{"compound": "WSSe (Se-W-S upward) atop WSSe (S-W-Se upward) in the stacking halfway from AbA BcB to AbA CaC", "system": "under a vertical pressure of 2 GPa, sites lettered from the bottom, anions in capitals", "method": "DFT (LDA)", "remark": "not checked against measurements", "enthalpy relative to AbA BcB stacking [meV per unit cell]": 30.05, "interlayer distance between facing atomic planes [Å]": 3.053}
{"compound": "C", "space_group": "Fd-3m", "system": "O on C's site next to O on C's site, charge -2, C2h symmetry, atom: the other of the defect's two O, with 2 C as neighbours", "method": "PBEsol at r2SCAN's lattice", "highest single-atom vibrational wavenumber with all other atoms frozen [cm^-1]": 959}
{"compound": "Si(111), with one H on each top Si atom", "system": "etch step (*Si)GeBr3 + HBr(g) → *SiH + GeBr4(g) (HBr breaking the last Ge-Si back bond), 1.15 nm² cell", "method": "rev-vdW-DF2//r2SCAN+rVV10", "remark": "r2SCAN+rVV10 missed its lab check on barriers", "forward barrier from the adsorbed state [eV]": 1.83, "TS energy relative to isolated reactants [eV]": 1.57, "backward activation energy E_a,b (adsorbed products as reference) [eV]": 1.79, "overall barrier height (greatest energy of any state above any preceding one, desorption steps included) [eV]": 1.83}
{"compound": "gaseous Ru(allyl)(cod)", "system": "name: (allyl)(1,5-cyclooctadiene)ruthenium", "method": "G0W0@ωB97X-D3(BJ)//ωB97X-D3(BJ)", "remark": "not checked against measurements", "negative of the energy of occupied level 19 relative to vacuum, counted from the highest, degenerate levels grouped [eV]": 15.2, "negative of the energy of occupied level 20 relative to vacuum, counted from the highest, degenerate levels grouped [eV]": 15.8, "negative of the energy of occupied level 21 relative to vacuum, counted from the highest, degenerate levels grouped [eV]": 16.4, "negative of the energy of occupied level 22 relative to vacuum, counted from the highest, degenerate levels grouped [eV]": 17.1, "negative of the energy of occupied level 23 relative to vacuum, counted from the highest, degenerate levels grouped [eV]": 18.0, "negative of the energy of occupied level 24 relative to vacuum, counted from the highest, degenerate levels grouped [eV]": 19.3}
{"compound": "α-alumina", "system": "gallium–magnesium defect pair (Ga(Al)–Mg(Al)), charge 0, spin 1/2, about C1 symmetry, nucleus: O with 3 Al at 1.86 to 1.95 Å and 1 Ga at 2.08 Å, 2.54 Å from the atom with the most spin", "method": "PBEsol on HSE06 geometries", "isotropic hyperfine parameter a for ¹⁷O [MHz]": -4.17, "anisotropic part b of the ¹⁷O hyperfine interaction (A∥ = a_iso + 2b) [MHz]": -9.54, "nuclear quadrupole coupling constant of ¹⁷O [MHz]": 2.31, "spin density integrated over the atom's Voronoi cell [electrons]": 0.057}
{"compound": "monoclinic HfO2", "space_group": "P21/c", "system": "La on Hf's site next to interstitial Li, charge +1, spin 1/2, about C1 symmetry, nucleus: Hf with 7 O at 1.99 to 2.26 Å, 2.23 Å from the atom with the most spin", "method": "hybrid DFT (HSE06)", "remark": "the isotropic part lacks core polarization", "hafnium-177 hyperfine interaction tensor eigenvalue closest to zero [MHz]": -18.8, "¹⁷⁷Hf HFC principal value A_ii (second largest in magnitude) [MHz]": -19.7, "principal component of A(¹⁷⁷Hf) with the largest absolute value [MHz]": -21.7}
{"compound": "CH2CCHC(CH2)O adsorbed on the Al/Ru termination of RuAl(110)", "method": "RPBE//rev-vdW-DF2", "remark": "the same calculation in rev-vdW-DF2 missed its lab check", "formation energy referenced to gas-phase CH4, H2O and H2 [eV]": 6.71}
{"compound": "free-standing fluorite (Fm-3m) CeO2(100) slab with 6 cation layers", "system": "at +2% biaxial strain, bare", "method": "r2SCAN on r2SCAN+rVV10 geometries", "remark": "not checked against measurements", "surface energy per unit area (mean of both faces, relative to the equally strained crystal) [J m-2]": 1.6, "energy relative to the bulk cubic (fluorite, Fm-3m) phase without strain [meV per cation]": 554.5, "energy of the equally strained crystal that it was cut from relative to the bulk cubic (fluorite, Fm-3m) phase without strain [meV per cation]": 29.8, "magnitude of the vacuum-level step across the film [eV]": 0.00}
{"compound": "wurtzite gallium nitride", "system": "fluorine–manganese defect pair (F(N)–Mn(Ga)), net spin 4 μB at charge +2 and 5 μB at charge +1", "method": "DFT (r2SCAN)", "remark": "such barriers missed their lab check, and real ones can be far lower", "Marcus activation energy for electron capture by the defect in charge state +2 [eV]": 0.52, "classical h⁺ capture barrier (CCD curve crossing, q_initial = +1) [eV]": 0.00, "Marcus barrier for hole capture in charge state +1 [eV]": 0.00}
{"compound": "a regular C-C bond near the interface of SiO2 on the polar faces of 4H-SiC (model 4)", "system": "1.1 Å into the 4H-SiC from interface 1, the Si face, (0001), of 4H-SiC against SiO2, total charge 0, reaction: C-C + H2S → C-SH + H-C", "method": "DFT (r2SCAN)", "remark": "one path at one site in one model; an end point may not be fully relaxed; more than one step, with one saddle converged; the path dips below its end; only H's modes are counted; not checked against measurements", "vibrational zero-point term in the forward activation barrier for ¹H [eV]": -0.075, "zero-point energy correction to the forward activation energy, with deuterium [eV]": -0.053, "ΔZPE of the reverse barrier with hydrogen [eV]": -0.120, "zero-point contribution to the barrier of the back reaction with deuterium [eV]": -0.085, "zero-point energy contribution to ΔE of reaction, with hydrogen [eV]": 0.044, "zero-point energy contribution to ΔE of reaction, with deuterium [eV]": 0.031}
{"compound": "monoclinic zirconia", "space_group": "P2_1/c", "system": "germanium–germanium defect pair (Ge(Zr)–Ge(Zr)), charge -2", "method": "DFT (r2SCAN)", "remark": "such values missed their lab check", "initial-state chemical shift of the oxygen 1s binding energy for one atom 1.3 Å from the centre of the defect, referenced to the perfect lattice [eV]": -0.41, "initial-state chemical shift of the oxygen 1s binding energy for one atom 2.0 Å from the centre of the defect, referenced to the perfect lattice [eV]": -0.02, "initial-state chemical shift of the oxygen 1s binding energy for one atom 2.3 Å from the centre of the defect, referenced to the perfect lattice [eV]": -0.18, "initial-state chemical shift of the oxygen 1s binding energy for one atom 2.4 Å from the centre of the defect, referenced to the perfect lattice [eV]": -0.21, "initial-state chemical shift of the oxygen 1s binding energy for one atom 2.9 Å from the centre of the defect, referenced to the perfect lattice [eV]": -0.39, "initial-state chemical shift of the oxygen 1s binding energy for one atom 3.0 Å from the centre of the defect, referenced to the perfect lattice [eV]": -0.05}
{"compound": "amorphous mixed oxide of indium, gallium and zinc in the atomic proportions 1:2:1", "system": "O atom (bonded to 1 In, 1 Ga and 1 Zn at 1.84 to 2.07 Å), defect-free, quenched sample 6", "method": "r2SCAN with semicore states", "remark": "such values missed their lab check; a learned potential made the glass", "¹⁷O C_Q [MHz]": 4.84}
{"compound": "amorphous mixed oxide of indium, gallium and zinc in the atomic proportions 4:2:3", "system": "Ga atom (neighbours O at 1.81, 1.84 and 1.90 Å; H at 1.59 Å; nearest metal Zn at 2.95 Å; 1.59 Å from the defect) at an O vacancy holding one H (charge -1; as H on metal; the missing O was bonded to 2 In and 1 Ga; nearest metals In at 1.8 Å, In at 1.8 Å, Ga at 2.1 Å, In at 3.1 Å and Ga at 3.2 Å)", "method": "DFT (r2SCAN)", "remark": "not checked against measurements; a learned potential made the glass; it may ionize in a larger cell; metals trap two of the electrons, and in HSE06 such forms are almost never as stable as charge +1; without the cell's charged background, about 0.2 eV higher per unit of positive charge; with the core hole its sign may differ", "Ga 1s binding energy shift without final-state effects, relative to the Ga average in the defect-free film [eV]": 0.46, "initial-state Ga 1s core-level binding energy shift relative to the same atom in the defect-free structure [eV]": 0.46}
{"compound": "a regular As-As bond with added NH near the interface of Al2O3 on As-terminated GaAs(001)", "system": "1.0 Å into the GaAs from interface 1, the upper As-terminated (001) face of GaAs against Al2O3", "method": "HISS", "remark": "one site in one model; one charge is only metastable; a lower structure may be missing; the passivant doesn't stay bonded at the defect; the defect moves or rebonds away from this site; includes a wider rearrangement of the stack; the same calculation in HSE06 missed its lab check", "E(0/-1) − E_V, with E_V of GaAs [eV]": -0.08}
{"compound": "gas-phase reaction of Rh(hfac)(CO)2 with N2H4 giving Rh(NH2NH)(CO)2 and hexafluoroacetylacetone (enol form)", "system": "Hhfac: hexafluoroacetylacetone (enol), hfac: hexafluoroacetylacetonate", "method": "r2SCAN-D4//ωB97X-D3(BJ)", "remark": "the same calculation in ωB97M-V missed its lab check on activation energies; DFT didn't confirm the whole path", "singlet TS enthalpy at 298 K with respect to the isolated reactants (step 1 of 2) [kJ/mol]": 10.0}
{"compound": "amorphous mixed oxide of indium, gallium and zinc in the atomic proportions 1:4:1", "system": "O atom (bonded to 2 Ga and 1 Zn; 2.69 Å from the defect) at an O vacancy (charge 0; the missing O was bonded to 3 Ga; nearest metals Ga at 1.5 Å, Ga at 1.6 Å, Ga at 2.6 Å, Ga at 3.5 Å and Zn at 3.5 Å)", "method": "LAK on r2SCAN geometries", "remark": "such values missed their lab check; a learned potential made the glass; the sign means little, as η is near 1", "¹⁷O C_Q [MHz]": 4.04}
{"compound": "amorphous In-Ga-Zn oxide (In:Ga:Zn = 4:1:1)", "system": "hydroxyl's O at interstitial H (charge -1; with two electrons trapped on metals)", "method": "DFT (r2SCAN)", "remark": "such values missed their lab check; a learned potential made the glass; some sites may ionize in a larger cell; some sites aren't minima in HSE06; most sites include a lasting rearrangement of the glass; most sites are probably less stable than at charge +1", "mean magnitude of the ¹⁷O quadrupolar coupling constant C_Q over 30 sites [MHz]": 5.49, "lowest absolute value of C_Q(¹⁷O) across 30 sites [MHz]": 2.75, "¹⁷O C_Q magnitude (max of 30 sites) [MHz]": 7.32, "¹⁷O C_Q magnitude std. dev. (1σ, 30 sites) [MHz]": 1.19, "size of the quadrupole coupling C_Q of ¹⁷O, mean over the 7 sites where it's bonded to 2 In [MHz]": 5.27, "mean absolute nuclear quadrupole coupling constant C_Q of oxygen-17 across the 7 sites bonded to 2 indium and 1 zinc neighbours [MHz]": 5.18}
{"compound": "hydrolysis of the Si-O bond of a Si(CH2CH2CF3)(CH3)2-OSiH3 model cluster (silylated oxide or low-k film) under acidic attack by H3O⁺ in aqueous solution", "system": "3 further explicit waters, etchant at 1 mol/L, associative path", "method": "ωB97M-V/SMD//B3LYP-D4", "remark": "this method missed its lab check; probably too high, as the hydronium must stay beside the bond", "electronic energy of the entrance-channel complex relative to the separated-reactant asymptote [kJ/mol]": -32.4, "ΔE_el(separated reactants → TS1, Si–O formation + H transfer) [kJ/mol]": 31.1, "adduct-intermediate electronic energy measured from the reactants at infinite separation [kJ/mol]": 26.1, "ΔE_elec of the Si–O bond-breaking transition state TS2 vs. separated reactants [kJ/mol]": 27.7, "E_el(product complex) − E_el(separated reactants) [kJ/mol]": -16.5}
{"compound": "aqueous conversion of [B(C2H3O2)2(OH)(H2O)] (tetrahedral, singlet, ligand bound by 2 carboxyl O) to [B(C2H3O2)2(OH)] (trigonal planar, singlet, ligand bound by 2 carboxyl O)", "system": "balanced by liquid water; ligand, in any protonation state: acetate", "method": "ωB97M-V/SMD//B3LYP-D4 with no outer waters", "remark": "not checked against measurements", "ΔG°(25 °C) [kJ/mol]": 6.7}
{"compound": "bixbyite indium oxide", "space_group": "Ia-3", "system": "arsenic-on-oxygen substitution (As(O)), charge +3, As relaxed off the site, like an interstitial beside a vacancy", "method": "hybrid DFT (HSE06)", "on-site force constant of As along the softest direction [eV/Å²]": 14.8, "on-site force constant of As along the intermediate principal axis [eV/Å²]": 21.0, "largest eigenvalue of the on-site force-constant matrix of As [eV/Å²]": 24.7}
{"compound": "O2_ads → 2 O_ads on Ru(0001) (CH3 precoverage = 5.9 nm⁻²)", "system": "1.02 nm² cell", "method": "harmonic transition-state theory on optB88-vdW//rev-vdW-DF2", "remark": "the same calculation in rev-vdW-DF2 missed its lab check on clean surfaces' barriers; any barrier to entering the layer is left out", "log10 of the reactive sticking coefficient at 300 °C, neglecting site blocking by the layer": 0.0}
{"compound": "SrF2", "space_group": "Fm-3m", "system": "fluorite-type structure, in shear on (111) along [11-2], other stresses relaxed", "method": "DFT (r2SCAN)", "true shear stress at a shear strain of 1.4% [GPa]": 0.52, "true shear stress at a shear strain of 3.5% [GPa]": 1.31, "true shear stress at a shear strain of 7% [GPa]": 2.63, "true shear stress at a shear strain of 10.5% [GPa]": 3.96, "true shear stress at a shear strain of 14% [GPa]": 5.29, "true shear stress at a shear strain of 17.5% [GPa]": 6.60}
{"compound": "amorphous In-Zn oxide (In:Zn = 1:1)", "system": "Zn atom (bonded to 3 O and 1 H; to 4 O without the defect; 1.77 Å from the defect) at an O vacancy holding one H (charge -1; as H on metal; the missing O was bonded to 1 In and 2 Zn; nearest metals Zn at 1.7 Å, In at 1.9 Å, Zn at 2.0 Å, Zn at 3.1 Å and Zn at 3.4 Å)", "method": "HSE06 on r2SCAN geometries", "remark": "such values missed their lab check; a learned potential made the glass; it may ionize in a larger cell; metals trap two of the electrons, and in HSE06 such forms are almost never as stable as charge +1", "⁶⁷Zn NMR quadrupolar coupling parameter C_Q [MHz]": -21.0}
{"compound": "clean Ge(111)-2×2 with adatoms", "system": "reaction AlCl3(g) → AlCl2* + Cl* (dissociative adsorption; AlCl2 goes to the Ge rest atom and Cl to the Ge adatom) at an adatom and the nearest rest atom (bare Ge and bare Ge), 1.66 nm² cell", "method": "transition-state theory on rev-vdW-DF2//r2SCAN+rVV10", "remark": "r2SCAN+rVV10 missed its lab check on barriers; the saddle may be that of another motion", "log10(rate/s⁻¹) per free site from the gas at 1 Torr, 500 °C": 4.2, "log10 of the rate constant in s⁻¹ from the adsorbed state at 300 °C": 4.8, "log10 of the rate constant in s⁻¹ from the adsorbed state at 400 °C": 5.9, "log10 of the rate constant in s⁻¹ from the adsorbed state at 500 °C": 6.7}